Simulation summary

At the SevenNet-0+D3(BJ) (machine-learned potential) level, AuSbS2 (Pnma, no. 62) shows an E_f of -0.19 eV/atom.
At the PET-OMat-S (machine-learned potential) level, NiTiGe (P4/nmm, no. 129) shows an E_f of -0.60 eV/atom.
At the HSE level, Mg2Cd2Zn2Te5Se (C2) shows an E_f of -0.78 eV/atom.
At the r²SCAN level, ZrAg3Y3Te8 (R-3m, no. 166) shows an E_f of -1.03 eV/atom.
According to r²SCAN, TiAl (P21/m) has an E_f of -0.41 eV/atom. As measured, TiAl (γ, P4/mmm) has a formation enthalpy of -75.32 kJ/mol (300 K).
At the r²SCAN level, CdRuSrH6 (Cm, no. 8) shows an E_f of -0.36 eV/atom.
At the GGA-PBEsol level, Ga2AuLa (R-3m, no. 166) shows an E_f of -0.67 eV/atom.
According to DFT-LDA, VW2MoSi8 (P4/mmm) has an E_f of -0.49 eV/atom.
According to r²SCAN, Ag2CaSr (Amm2, no. 38) has an E_f of -0.29 eV/atom.
At the HSE level, CaKI3 (R-3, no. 148) shows an E_f of -1.81 eV/atom.
At the r2SCAN+SOC level, InSnAu4 (Cmmm, no. 65) shows an E_f of -0.10 eV/atom.
At the r2SCAN+rVV10 level, Mg3SnSeTe3 (Pmm2, no. 25) shows an E_f of -0.80 eV/atom.
At the r²SCAN level, Zr3N4 (C2/m, no. 12) (remark: doubtful: two programs disagree under PBEsol) shows an E_f of -1.85 eV/atom.
According to GGA-PBEsol, ZnLaAs (P3m1, no. 156) has an E_f of -0.87 eV/atom.
According to GGA-PBEsol, Be2LiNa3S4 (Cm, no. 8) has an E_f of -1.13 eV/atom.
At the MACE-MPA-0 (machine-learned potential) level, Au2MgSiSSe3 (Cm, no. 8) shows an E_f of -0.42 eV/atom.
At the r²SCAN level, ZnAu3La2 (Pmm2, no. 25) shows an E_f of -0.83 eV/atom.
At the DFT-LDA level, Ga2SbBi (I-42d, no. 122) shows an E_f of -0.06 eV/atom.
At the HSE level, ZnPt2Ba2 (R-3m, no. 166) shows an E_f of -0.70 eV/atom.
According to HSE, InMg9Si2 (P4/mmm, no. 123) (remark: doubtful: it includes the strain energy of another functional's geometry) has an E_f of -0.02 eV/atom.
At the SCAN level, Cd5STe4 (Imm2) (remark: doubtful: it includes the strain energy of another functional's geometry) shows an E_f of -0.52 eV/atom.
According to AM05, MoW4C5 (Amm2, no. 38) (remark: doubtful: it includes the strain energy of another functional's geometry) has an E_f of -0.24 eV/atom.
At the r2SCAN+D3(BJ) level, AsP7 (P1, no. 1) shows an E_f of 0.01 eV/atom.
At the r²SCAN level, Au3Ga2B (Pmm2) shows an E_f of 0.24 eV/atom.